First-principles data

Within HSE06-D3(BJ)//r²SCAN+rVV10, the etch step (*Si)2(*SiH)SiI + I(g) → (*Si)2SiI2 + *SiH• (I• breaking the Si-Si dimer bond) on dimer-reconstructed Si(100)-(2×1) surface with each dimer atom capped by one H (A = 1.18 nm² per surface cell) (remark: not checked against measurements; without the halogen atom's spin-orbit coupling) is found to have an adsorption energy before reaction (negative if bound) of -0.61 eV.

The reaction Cu(CO)* + Cl* → Cu vacancy + CuCl(CO)(g) at a top Cu atom (originally bonded to 3 Cl) on CuCl(110) (A = 1.60 nm² per surface cell) was studied in r²SCAN+rVV10 (remark: not checked against measurements; the whole slab distorted, so it may not be the real surface), where its desorption energy of the etch product equals 1.79 eV.

Within PBEsol ΔSCF on r²SCAN+rVV10 geometries, a Ru atom (in C14H18Ru; bonded to H and 6 C, and to 3 Ru of the surface) of reacted Ru(EtCp)2 (rearranged) on bare (0001)-oriented ruthenium surface (adsorbed at an areal density of 0.99/nm²) (remark: its lab check passed, but had no case like this; other products may be lower; less sure for a transition metal in a compound) is found to have a core-level Ru 3d5/2 binding energy (from the Fermi level, calibrated to one measured line) of 279.97 eV and a core-level Ru 3d5/2 binding-energy shift (relative to the substrate's own line) of -0.03 eV.

the aqueous cleavage of the Hf-O bond of HfF3-OHf(OH)3 (a cluster model of HfO2) by H3PO4 (3 further explicit waters, etchant at 1 mol/L, a path on which the metal first binds the new group) was studied in r²SCAN-D4/SMD//B3LYP-D4 (remark: this method missed its lab check; in ωB97M-V/SMD it lies below a neighboring minimum, so is no barrier from that side; includes the metal's uptake of water; the metal may hold too few waters; forms with a further bridge, which can be much lower, were left out), where its Gibbs energy of the first transition state relative to the separated reactants (Hf-O forms, 25 °C) equals -111.9 kJ/mol.

Within optB88-vdW//rev-vdW-DF2, the reaction Al(CH3)3* + Ti(CH3)Cl3* → Al(CH3)3Cl* + Ti(CH3)Cl2* on Al-terminated Al3Ti(110) (remark: the same calculation in rev-vdW-DF2 missed its lab check; the program warned about an electronic state; only an estimate, as no saddle converged; further bonds break past the saddle) is found to have an activation barrier from the separately adsorbed reactants of 1.33 eV.

Within dielectric-dependent range-separated hybrid r²SCAN, Se-substitutional Si in freestanding ML GaSe (remark: such values missed their lab check) is found to have a transition level above valence band (+1/0) of 0.51 eV, a transition level below conduction band (+1/0) of 3.23 eV, a transition level relative to the vacuum level (+1/0) of -6.28 eV, a transition level above valence band (0/-1) of 2.32 eV, a transition level below conduction band (0/-1) of 1.42 eV and a transition level relative to the vacuum level (0/-1) of -4.48 eV.

A pair made of Al replacing Si and the Li interstitial in low quartz (silica) (charge -1, spin 1/2, about C1 symmetry, nucleus: O with 2 Si at 1.60 to 1.67 Å, 1.67 Å from the atom with the most spin) was studied in PBEsol on HSE06 geometries (remark: this charge is never the stable one), where its isotropic ¹⁷O hyperfine coupling a equals -96.2 MHz, its axial ¹⁷O hyperfine coupling b (A∥ = a + 2b) equals -13.8 MHz, its quadrupole coupling eQVzz/h of ¹⁷O equals -4.67 MHz and its net spin on the atom (in its Voronoi cell) equals 0.110 electrons.

Within HSE06, an N dangling-bond site backed by two Si with H added, close to the Si3N4/polar-GaN interfaces (amorphous Si3N4 on GaN(000-1) (N face), interface no. 2, 3.4 Å from the interface into the Si3N4) (remark: one site in one model) is found to have a net spin moment (charge state 0) of 0.00 μB.

Within CCSD(T)//ωB97X-D3(BJ), the gas-phase electron-impact dissociative ionization HfCl4(AsH3) + e⁻ → AsH3⁺ + HfCl4 + 2e⁻ (remark: not checked against measurements) is found to have a thermochemical threshold energy at 0 K of 9.96 eV.

Within G₀W₀@r²SCAN + r²SCAN relaxation energies, Sb on Al's site in MgAl2O4 spinel in Fd-3m (remark: a charge may not be stable; an unsure finite-size correction; the host's gap may be too narrow; not converged with the cell's size; not checked against measurements) is found to have a transition level above valence band (-2/-3) of 7.75 eV and a transition level above valence band (-3/-4) of 7.82 eV.

vacancy-compensated Ho-doped Pca2₁ HfO2, Ho on 12.5% of cation sites and vacancies on 3.12% of O sites (stress-free boundary conditions, one quasirandom Hf28Ho4O62 simulation cell, whole-cell polarization switching that swaps polar and spacer layers) was studied in PBEsol (remark: not checked against measurements), where its switching barrier equals 47.2 meV per formula unit, its energy of the reversed state relative to the start, with the dopants left in place equals 40.7 meV per formula unit and its spontaneous polarization (half the charge switched along c) equals 42.8 μC/cm².

Within HSE06 on r²SCAN geometries, a Zn atom (bonded to 4 O; 2.49 Å from the defect) at interstitial H (charge -1; as a hydroxyl; nearest metals Zn at 2.3 Å, Zn at 2.5 Å, Zn at 2.5 Å, Zn at 2.5 Å and In at 2.8 Å) in amorphous In-Zn oxide (In:Zn = 1:5) (remark: such values missed their lab check; a learned potential made the glass; it may ionize in a larger cell; metals trap two of the electrons, and in HSE06 such forms are almost never as stable as charge +1; includes a lasting rearrangement of the glass; the sign means little, as η is near 1) is found to have a quadrupole coupling C_Q of ⁶⁷Zn of 27.6 MHz.

Within HSE06, interstitial O near the orthorhombic Hf0.5Zr0.5O2(100)/amorphous Al2O3 interface (0.6 Å into the orthorhombic Hf0.5Zr0.5O2 from interface 1, bonded to 1 Hf + 1 O + 1 Zr at charge 0, bonded to 2 Al + 1 Hf + 1 Zr at charge -2) (remark: one site in one model) is found to have a net spin moment (charge state 0) of 0.00 μB, a length of the O atom's shortest bond, to O (charge state 0) of 1.394 Å and an intrinsic atomic orbital (IAO) charge of the O atom (charge state 0) of -0.35 e.

Within rev-vdW-DF2, the dissociation of surface-bound SiI2OCH(CH2N(CH3)2)(CH3) into surface-bound SiIOCH(CH2N(CH3)2)(CH3) and I on Ni/Si-terminated NiSi(010) (axes b < a < c) (remark: this method missed its lab check; the surface itself rearranges) is found to have an activation barrier from the adsorbed reactant of 0.10 eV.

A pair made of Mg replacing Si and a C interstitial in 4H-silicon carbide (Si site with quasi-cubic stacking, spin magnetic moments of 1 μB in the +1 charge state and 0 μB in the 0 charge state, with the +1 state in a metastable atomic configuration) was studied in r²SCAN (remark: one charge would lose its carrier to a band), where its mass-weighted displacement ΔQ between the charge states (+1/0) equals 0.67 amu^½ Å and its largest displacement of an atom between the charge states (+1/0) equals 0.09 Å.

the aqueous cleavage of the Al-N bond of Al(NH2)2(NH3)-NHAl(NH2)2(NH3) (a cluster model of AlN) by water (3 further explicit waters, in pure water, hydrolysis) was studied in PBE0-D3(BJ)/SMD//B3LYP-D4 (remark: this method missed its lab check; the metal has fewer neighbors than in many solids, so may react far more easily than its film; the metal may hold too few waters; ωB97M-V's barriers on metals are below measured ones; forms with a further bridge, which can be much lower, were left out), where its Gibbs energy barrier at 25 °C (largest rise from the reactants or any minimum reached first) equals 32.4 kJ/mol and its log10 of the Eyring rate per bond in s⁻¹ (25 °C, in pure water) equals 7.1.